DFT results

| compound | symmetry | case | method | remark | result | measured |
|---|---|---|---|---|---|---|
| NbWSi4 | I4_1/amd | (001) slab, 12.0 Å film | PBEsol | - | WF 4.32 eV | - |
| TiW5 | Cmmm | (010) surface, 20.2 Å film | PBE | - | DOS near E_F (about ±0.2 eV) 0.591 states/eV per atom | - |
| rock-salt caesium bromide | - | (001) slab, 3.6 Å film | r²SCAN | - | E_vac − E_VBM 5.77 eV | CsBr (Pm-3m): ionisation energy 7.29 eV (photoelectric threshold) |
| Si3CGe2 | P3m1 | (11-20) surface, 7.3 Å film | PBEsol | - | mean NN distance 2.142 angstrom; distance between the top and bottom atomic planes of the slab 6.843 angstrom; shortest interatomic distance 1.822 angstrom | - |
| InGaN2 | R-3m | Mg atom occupying an In lattice site, 1 in 7 | PBE | doubtful | substitution energy E_sub -1.58 eV | - |
| Sn2Hg2Ca3Sr | P-4m2 | - | PBE | - | volumetric mass density 5.923 g/cm³; mean NN distance 3.352 angstrom; lattice constant a 5.534 angstrom; lattice parameter c 7.749 angstrom; mean Sr–neighbor distance (8 nearest neighbors) 3.427 angstrom; mean Ca–neighbor distance (8 nearest neighbors) 3.363 angstrom | - |
| Zr3Ga2 | P4/mbm | (100) surface, 3.7 Å film | PBE | - | E_surf 1.98 J/m^2 | - |
| Pd2GeSi | P4mm | Sb atom occupying a Ge lattice site, 1 in 8 | r²SCAN+rVV10 | - | DOS near E_F (about ±0.4 eV) 0.275 states/eV per atom | - |
| antiperovskite PbSr3O | Pm-3m | - | LAK | - | enthalpy of formation -1.61 eV atom⁻¹ | - |
| Li2TaNbO6 | C2 | - | SevenNet-0 (machine-learned potential) | - | volume per atom 12.5 Å³/atom | - |
| InScN2 | P2/m | neutral Sc antisite on the In site (site 2 of 2), 24-atom cell, from the pure elements | SevenNet-l3i5 (machine-learned potential) | - | formation energy -4.39 eV | - |
| GaInAl2Te3Se | Immm | (010) slab, 14.6 Å film | LDA | - | DOS near E_F (about ±0.2 eV) 0.449 states/eV per atom | - |
| Nb2CN | R-3m | (10-10) slab, 5.4 Å film | PBEsol | - | E_surf 2.94 J/m^2 | - |
| TiSnS4 | P2/m | sheet, 2 layers | vdW-DF-cx | - | WF 6.29 eV | - |
| Bi3SbS2Te4 | Cm | 2D sheet, 1 layer | r²SCAN+D3(BJ) | - | mean NN distance 2.929 angstrom; thickness t measured between outermost atomic centres 7.387 angstrom; lattice constant a 4.225 angstrom; b-axis lattice constant 7.314 angstrom | - |
| ZrTiN2 | R-3m | neutral Zr-on-Ti antisite, 28-atom cell | LAK | - | DOS near E_F (about ±0.4 eV) 0.385 states/eV per atom | - |